Compound  Space group  Case  experiment  Method  Remark  Result
aluminum nitride  -  ε_[11-20] = -0.75%, uniaxial  -  MEAM (force field)  -  E_strained − E_unstrained 0.352 meV/atom; uniaxial normal stress (compression negative) -1.474 GPa
monoclinic ordered Zr0.25Ti0.75Si0.75Ge0.25  No. 6  -  -  GGA-PBEsol  -  cell volume per atom 16 Å³/atom
Si2GeO6  C222  -2% biaxial strain in the (010) plane  -  PET-MAD-S 1.6 (machine-learned potential)  -  cell volume per atom 14 Å³/atom
La3TiSc2O9  Cmmm  -  -  r²SCAN  -  cell volume per atom 13 Å³/atom
K2BaMgP2O8  P-3m1  -  -  GGA-PBEsol  -  computed bandgap 5.4 eV
cubic strontium zirconium oxide  -  structure relaxed from Pmmm at 5 GPa  -  LDA  doubtful: it includes the strain energy of another functional's geometry  enthalpy relative to the Pm-3m phase -0.02 meV/atom
orthorhombic ordered Hf0.75Zr0.25N  No. 65  at p = 1.5 GPa  -  GGA-PBE  -  cell volume per atom 12 Å³/atom
hexagonal gallium(III) nitride  No. 194  -  GaN (hexagonal, P63mc): band gap = 3.4 eV  PBE0@PBE  -  computed smallest valence-to-conduction band gap at the same k-point 3.557 eV
AgCuBr2  P-4m2  -  -  PBE+D3(BJ)  without LO-TO splitting  highest optical phonon frequency at Γ 156 cm^-1
tetragonal sodium carbide  No. 142  biaxially strained by +1.5% in the (001) plane  -  GGA-PBE  -  computed smallest valence-to-conduction band gap at the same k-point 3.582 eV
trigonal ZrNb4TaN6  No. 156  -  -  GGA-PBEsol  -  N(E) within ~0.4 eV of E_F 0.415 states/eV per atom
orthorhombic ordered Sn0.75Ge0.25O2  No. 65  -  -  rigid-ion Morse (force field)  -  cell volume per atom 11 Å³/atom
trigonal Y2AlN3  No. 164  at p = 8 GPa  -  GGA-PBEsol  doubtful: the gap is so narrow that the bands may be inverted  conduction-band effective mass 0.25 m₀
Si4Ge2As3P3  -  2D sheet  -  HSE06@PBE  -  computed bandgap 2.3 eV
cubic Na6NI3  No. 225  -  -  optB88-vdW  doubtful: it includes the strain energy of another functional's geometry  E_form -0.9 eV/atom
monoclinic Co2Pt2PdNi  No. 12  biaxially strained by +1% in the (001) plane  -  LDA  -  N(E) within ~0.2 eV of E_F 1.145 states/eV per atom; spin polarization near the Fermi level -60.02 %; largest atomic spin magnetic moment 1.979 Bohr magnetons